Within HSE06 on r2SCAN geometries, an O atom (bonded to 1 In, 1 Ga and 2 Zn; 3.15 Å from the defect) at interstitial H (charge -1; as H on metal; nearest metals Zn at 1.7 Å, Zn at 1.8 Å, Zn at 1.9 Å, Zn at 2.4 Å and Ga at 3.1 Å) in amorphous In-Ga-Zn-O (In:Ga:Zn = 1:3:6) (remark: such values missed their lab check; a learned potential made the glass; usually not the lowest form at this charge; includes a lasting rearrangement of the glass) is found to have a NQCC C_Q for ¹⁷O of -2.47 MHz.

Within optB88-vdW//rev-vdW-DF2, the reaction CH3CH* → CH3* + CH* on Si/Ti-terminated C54-TiSi2(131) (axes a < b < c) (remark: the same calculation in rev-vdW-DF2 missed its lab check) is found to have an Ea from the adsorbed reactant of 1.26 eV.

Within r2SCAN+rVV10, a surface Al atom (bonded to 3 O, and to Cl of the adsorbate; 0.5 Å above the adsorbate-free surface's top heavy atom) beside the adsorbed product of the step BCl3 → BCl2* + Cl* on clean α-Al2O3(0001) slab (at a coverage of 0.73/nm²) (remark: the product may have lower forms) is found to have a minimum Al–O bond length of 1.75 Å, a longest Al-O bond distance of 1.78 Å and a distance from surface Al to the bonded Cl atom of the adsorbate of 2.15 Å.

Within HISS + one-dimensional multiphonon theory with HSE06 coupling, the point defect Mn(Zr) in monoclinic O2Zr in P21/c (M_tot = 4 μ_B at q = +1, M_tot = 3 μ_B at q = 0) (remark: the spin is unsure; the host also self-traps holes; near or past the s-wave limit, so it only shows fast capture; such values missed their lab check badly, and real capture can be far faster) is found to have a direct multiphonon-emission cross section for valence-band hole capture at 300 K, q = 0 of 4.3e-14 cm².

Al3Nb in I4/mmm (D0₂₂, ideal tension in [101], relaxed transverse and shear stresses) was studied in r2SCAN, where its d(Nb–Al) of the most stretched bond at tensile strain ε = 12.5% equals 3.267 Å, its d(Nb–Al) of the most stretched bond at tensile strain ε = 15% equals 3.357 Å, its d(Nb–Al) of the most stretched bond at tensile strain ε = 17.5% equals 3.452 Å and its d(Nb–Al) of the most stretched bond at tensile strain ε = 20% equals 3.555 Å.

Within r2SCAN, an In atom (with a share of the trapped electrons; neighbours O at 2.18, 2.20, 2.27 and 2.33 Å; nearest metal Ga at 2.60 Å; 2.45 Å from the defect) at interstitial H (charge -1; as a hydroxyl; nearest metals In at 2.4 Å, Ga at 2.6 Å, In at 2.8 Å, Ga at 3.1 Å and Ga at 3.3 Å) in amorphous In-Ga oxide (In:Ga = 1:1) (remark: not checked against measurements; a learned potential made the glass; metals trap two of the electrons, and in HSE06 such forms are almost never as stable as charge +1; without the cell's charged background, about 0.2 eV higher per unit of positive charge; with the core hole its sign may differ) is found to have an initial-state contribution to the In 1s binding energy shift from the average over In atoms in the defect-free film of 0.36 eV and an initial-state indium 1s core-electron binding energy minus that of the same atom without the defect of 0.43 eV.

Within ωB97X-D3(BJ), the transition state for gas-phase oxidative addition of H2O to Pt(CH2CHCH2)2 to give PtH(CH2CHCH2)2(OH) (via the spin-singlet route) is found to have an abs(ν_imag) of 1038 cm^-1 and a net Hirshfeld charge on the first reactant moiety of 0.16 e.

An O atom (neighbours In at 2.12 Å (which has 6 O), In at 2.15 Å (4 O), In at 2.22 Å (6 O), In at 2.33 Å (5 O); 2.38 Å from the defect) at an O vacancy (charge 0; the missing O was bonded to 4 In; nearest metals In at 1.6 Å, In at 1.9 Å, In at 2.0 Å, In at 2.7 Å and In at 3.6 Å) in amorphous In-Ga-Zn oxide (In:Ga:Zn = 4:1:1) was studied in r2SCAN (remark: such values missed their lab check; a learned potential made the glass), where its NQCC C_Q for ¹⁷O equals 2.55 MHz and its EFG asymmetry parameter η equals 0.60.

the gas-phase oxidative addition IrH(PF3)3 + Si2H6 → IrH(SiH3)2(PF3)3 was studied in transition-state theory with Eckart tunneling on ωB97M-V//ωB97X-D3(BJ) (remark: this method missed its lab check on rates; overstated, as the saddle lies below the reactants; may be far slower at low pressure), where its decadic logarithm of the fraction of reactive collisions in the infinite-pressure limit at 100 °C equals -5.3, its decadic logarithm of the fraction of reactive collisions in the infinite-pressure limit at 200 °C equals -5.5, its decadic logarithm of the fraction of reactive collisions in the infinite-pressure limit at 300 °C equals -5.5 and its decadic logarithm of the fraction of reactive collisions in the infinite-pressure limit at 400 °C equals -5.6.

Al on Hf's site next to Sn on Hf's site in monoclinic HfO2 in P21/c (charge 0, spin 1/2, about C1 symmetry, nucleus: Sn with 7 O at 2.03 to 2.37 Å, part of the defect, 2.28 Å from the atom with the most spin) was studied in HSE06 (remark: a lower, rearranged state exists), where its net unpaired spin inside the atomic Voronoi polyhedron equals -0.005 electrons, its PAW-sphere s spin population of the atom equals -0.002 electrons, its site-projected net spin of p character (PAW sphere) equals -0.004 electrons and its Nd↑ − Nd↓ in the atom's PAW sphere equals -0.003 electrons.

A Zn atom (bonded to 4 O at 1.90 to 2.06 Å) in amorphous In-Ga-Zn oxide (In:Ga:Zn = 2:1:3) (defect-free, quenched sample 3) was studied in HSE06 on r2SCAN geometries (remark: such values missed their lab check; a learned potential made the glass), where its zinc-67 quadrupolar coupling C_Q equals 38.6 MHz.

lithium- and titanium-codoped wurtzite GaN, with 4.17% and 8.33% of cation sites occupied, respectively (zero stress, single Ga42Ti4Li2N48 SQS, homogeneous polarization switching via the nonpolar h-BN-like phase) was studied in PBEsol (remark: not checked against measurements), where its ferroelectric switching barrier equals 353.3 meV per formula unit, its energy offset of the reversed-polarization state from the starting state, without dopant migration equals -5.0 meV per formula unit and its switched charge density along c divided by two (Ps) equals 131.7 μC/cm².